Simulation summary

At the r²SCAN level, tetragonal WCrSr2O6 (I4/m, #87) shows a mass per unit volume of 7.02 g/cm3, a crystal binding energy relative to isolated atoms of 6.03 eV/atom and a DOS at EF of 0.16 per eV per atom.

At the r2SCAN+rVV10 level, rhombohedral In4TeSe3 (R-3m, #166) shows a volume of 31.3 A^3/atom.

According to HSE, Mg4Zn2As2Te3 (I-4m2) has a calculated minimum direct band gap of 1.07 eV.

At the r2SCAN+rVV10 level, tetragonal PbCaSe2 (P4/mmm, #123) shows a mass per unit volume of 6.10 g/cm3 and a crystal binding energy relative to isolated atoms of 4.16 eV/atom.

According to HSE, LiNbO3-type TaLiO3 has a calculated minimum direct band gap of 5.44 eV. When it is measured, the smallest direct gap is 4.9 eV (298 K).

At the r²SCAN level, the (151) face of orthorhombic SnAu4Pd5 (Cmmm, #65) (slab: large) shows an energy of oxygen adsorption with the regularized-restored SCAN (r²SCAN) functional of 1.51 eV, an OOH adsorption energy (r2SCAN) of 3.89 eV and an E_ads(O) − E_ads(OOH) (r²SCAN) of -2.39 eV.

According to r2SCAN+D4, rhombohedral Ge2Te3 (R-3m, #166) has a formation energy per atom of 0.00 eV/atom.

According to HSE, tetragonal LiKO (P4/nmm, #129) has a calculated minimum direct band gap of 3.27 eV, a mass per unit volume of 1.93 g/cm3 and a signed distance to the hull of all other phases (positive above) of 128 meV per atom.

According to HSE, monoclinic Ca4Ga4Al2O14 (C2, #5) has a formation energy per atom of -2.52 eV/atom.

At the r2SCAN+rVV10 level, rhombohedral ScKSeS (R3m, #160) shows a formation energy per atom of -1.97 eV/atom.

According to r2SCAN, from the Fermi surface, hexagonal ZrNi2Si (P63/mmc, #194) has an average plasma frequency of 3.49 eV.

At the r2SCAN+rVV10 level, orthorhombic SnNi2Sb (Pmma, #51) shows a mass per unit volume of 8.85 g/cm3, a signed distance to the hull of all other phases (positive above) of 9 meV per atom, a crystal binding energy relative to isolated atoms of 4.29 eV/atom and a DOS at EF of 0.51 per eV per atom.

According to r²SCAN, triclinic V3Cr2Sc3Co4O16 (P1, #1) has a bulk modulus of 181 GPa.

At the r2SCAN+U level, monoclinic Fe2LiKSi4O12 (C2/m, #12) shows a bulk modulus of 78 GPa.

According to r2SCAN+rVV10, the (11-1) face of monoclinic SnRh2As (P21/m, #11) has a surface energy σ of 1.66 J/m2.

At the r²SCAN level, the (201) face of orthorhombic Nb2MgSe4 (Pbcn, #60) shows a surface energy σ of 0.78 J/m2.